Computed values

an independent-particle absorption spectrum (r2SCAN+rVV10, shifted to HSE06's gap) predicts that KCuTe (P63/mmc, No. 194) has a birefringence at 589 nm of 0.873, a real part of the complex refractive index at 589 nm of 2.83 and a calculated absorption onset offset E_onset − Eg of 0.02 eV. r2SCAN+rVV10 predicts that K2CuSb (Cmcm) has an electron density-of-states effective mass of 0.51 m₀, a lightest principal electron mass of 0.23 m₀, a maximum directional electron effective mass of 0.85 m₀, a CB to CB+1 separation ΔE at the CBM k-point of 0.42 eV, a hole density-of-states effective mass of 1.72 m₀ and a smallest principal effective mass of holes of 1.60 m₀.